DFT results

Calculations on PbSnSbF (Amm2, No. 38) with SCAN (remark: doubtful: it includes the strain energy of another functional's geometry) yield a ΔE_f of -0.62 eV per atom.
With PET-OMAD-S (machine-learned potential), we obtain for titanium cadmium nitride (Ti2CdN2) (P4mm, No. 99) a ΔE_f of -0.94 eV per atom.
With MACE-MPA-0 (machine-learned potential), we obtain for zirconium tantalum germanide (ZrTaGe2) (P4/mmm, No. 123) a ΔE_f of -0.37 eV per atom.
Calculations on SnSi3O8 (C2/m, No. 12) with PBE (remark: doubtful: it includes the strain energy of another functional's geometry) yield a ΔE_f of -2.26 eV per atom.
With PBE, we obtain for NaHTeO4 (P21/c) a ΔE_f of -1.10 eV per atom.
With MACE-MPA-0 (machine-learned potential), we obtain for HfNb3S8 (Cmmm) a ΔE_f of -0.99 eV per atom.
With PBE, we obtain for CsKClI (R3m, No. 160) a ΔE_f of -1.78 eV per atom.
Calculations on lanthanum titanium oxide (La3TiO6) (P-62m, No. 189) with PBEsol yield a ΔE_f of -3.19 eV per atom.
With SevenNet-0 (machine-learned potential), we obtain for Hf2Zr4CP5 (P3m1) a ΔE_f of -1.28 eV per atom.
Calculations on HfGeTi2O8 (P2, No. 3) with PBEsol yield a ΔE_f of -2.90 eV per atom.
Calculations on Al2PSb (R-3m, No. 166) with PET-OMat-S (machine-learned potential) yield a ΔE_f of -0.14 eV per atom.
With PBEsol, we obtain for Zr3Si3N8 (R3) a ΔE_f of -1.25 eV per atom.
Experimentally, NbO2 (P42/mnm) has a formation enthalpy of -797 kJ/mol (rutile type). With vdW-DF2, we obtain for rutile NbO2 (P4_2/mnm, No. 136) a ΔE_f of -2.85 eV per atom.
With PET-OMAD-S (machine-learned potential), we obtain for intermetallic TaNbBi2 (Imm2, No. 44) a ΔE_f of 0.36 eV per atom.
Calculations on Si2CGe (R3m) with r²SCAN+SOC (remark: doubtful: it includes the strain energy of another functional's geometry) yield a ΔE_f of 0.31 eV per atom.
Calculations on Sn4SiC3 (P3m1, No. 156) with rev-vdW-DF2 yield a ΔE_f of 0.91 eV per atom.
With LDA, we obtain for chromium zinc tin carbide (Cr4ZnSnC2) (P-6m2, No. 187) (remark: doubtful: it includes the strain energy of another functional's geometry) a ΔE_f of 0.01 eV per atom.
With LDA, we obtain for intermetallic SrGa2Al2 (Imm2, No. 44) (remark: doubtful: it includes the strain energy of another functional's geometry) a ΔE_f of -0.34 eV per atom.
Calculations on MoWSe2Te2 (P-6m2, No. 187) with LDA (remark: doubtful: it includes the strain energy of another functional's geometry) yield a ΔE_f of -0.38 eV per atom.
With PET-MAD-S 1.6 (machine-learned potential), we obtain for GeHf5N8 (Pm, No. 6) a ΔE_f of -1.45 eV per atom.
With PBEsol, we obtain for HfTi3Si4 (Pmmm) (remark: doubtful: it includes the strain energy of another functional's geometry) a ΔE_f of -0.58 eV per atom.
Calculations on scandium gallium aluminum oxide (ScGa2AlO6) (R-3, No. 148) (R-3 order with 100% unlike pairs) with PBEsol (remark: doubtful: it includes the strain energy of another functional's geometry) yield a ΔE_f of -2.65 eV per atom.
Calculations on In2BP3 (P3m1, No. 156) with MACE-MPA-0 (machine-learned potential) yield a ΔE_f of 0.12 eV per atom.
With PBEsol, we obtain for Ga5PAs4 (R3m) a ΔE_f of -0.33 eV per atom.